Calculated properties

cubic GaAs [F-43m, no. 216], substitutional Ge on the Ga site at the Ga-core 30° Shockley partial, Burgers vector 1/6⟨112⟩, line along ⟨110⟩, glide plane (111), core structure: glide set, with its core atoms paired along the line, one defect per 16.0 Å of line by DFT-r2SCAN (remark: this method missed its lab check in Si; includes the potential of a charged line, which depends on the cell) -> dislocation binding energy of the defect with charge +1, positive if attractive 0.76 eV
cubic Si [Fd-3m, no. 227], 90° Shockley partial dislocation with an Ga interstitial, Burgers vector 1/6⟨112⟩, line along ⟨110⟩, glide plane (111), core structure: glide set, with the double-period reconstruction, one defect per 15.4 Å of line by HSE06 on r2SCAN geometries (remark: the same calculation in r2SCAN missed its lab check) -> dislocation binding energy of the defect with charge +1, positive if attractive 1.36 eV
SiC [P63mc], O on C's site at the threading edge (a-type) dislocation, 4H polytype, Burgers vector 1/3⟨11-20⟩, line along [0001], glide plane (1-100), lowest core structure found, one defect per 10.1 Å of line by HSE06 on r2SCAN geometries (remark: the same calculation in r2SCAN missed its lab check in Si; may not be converged with the cell's size; a better reconstructed core would probably bind less) -> binding energy to the dislocation (positive = attractive) for a mid-gap Fermi level, charge state 0 at the core and +2 in the bulk 4.58 eV, dislocation binding energy of the defect with charge +2, positive if attractive 3.21 eV, dislocation binding energy of the defect with charge +1, positive if attractive 4.69 eV, dislocation binding energy of the defect with charge 0, positive if attractive 5.88 eV
cubic Ge [Fd-3m, no. 227], chromium impurity on a germanium site at a pure-edge Lomer dislocation, Burgers vector 1/2⟨110⟩, line along ⟨110⟩, glide plane (001), core structure: 5/7 ring, one defect per 16.1 Å of line by DFT-r2SCAN (remark: this method missed its lab check in Si; the clean dislocation would itself be charged; the crystal between the cell's cores is strongly sheared) -> E_bind to the dislocation, positive when bound, EF at 12% of Eg from the valence band maximum, q_core = -2 and q_bulk = 0 0.73 eV